Crystal  Space group  System  Method  Mean outward shift of the defect site's first shell of neighbours [Å]  Largest shift of a host atom [Å]
NbMoC2  P-3m1  neutral Nb-on-Mo antisite, 36-atom cell  r2SCAN meta-GGA  0.024  0.078
BeTiB  P-6m2  neutral Be vacancy, 24-atom cell  GGA-PBE  0.051  0.051
SrPd2Ge2  I4/mmm, #139  neutral vacancy on the Pd sublattice, 25-atom cell  GGA-PBE  -0.097  0.124
Zn3InAlO6  R3m  neutral O vacancy (site 6 of 6), 33-atom cell  GGA-PBEsol  -0.115  0.253
ordered Sn0.375Si0.125Ge0.5  Cm, #8  neutral Sn-on-Si antisite defect, 32-atom cell  r2SCAN meta-GGA  0.158  0.214
ordered Hf0.5Ti0.5N  P-6m2, #187  neutral Ti-on-Hf antisite defect, 36-atom cell  GGA-PBEsol  -0.034  0.036
Sn2GeSeTe2  P3m1, #156  neutral Ge-on-Te antisite defect (next to 3 Ge and 3 Sn), 24-atom cell  GGA-PBEsol  -0.237  0.338
cubic KTaO3  -  neutral vacancy on the O sublattice, 40-atom cell  GGA-PBE  0.071  0.071
ordered Ge0.5Si0.5O2  C2221, #20  neutral vacancy on the Si sublattice, 24-atom cell  GGA-PBEsol  -0.268  0.602
ordered Si0.5Ge0.25Sn0.25  Pmm2, #25  neutral vacancy on the Ge sublattice, under -2.4% of biaxial strain in the (001) plane ({001} on the underlying tetragonal axes), 32-atom cell  GGA-PBE  -0.324  0.492
Sr2ZrTiO6  I4/m  neutral O vacancy (site 2 of 2), 40-atom cell  GGA-PBEsol  0.069  0.091
cubic SrCl2  -  neutral vacancy on the Cl sublattice, 24-atom cell  r2SCAN meta-GGA  -0.015  0.039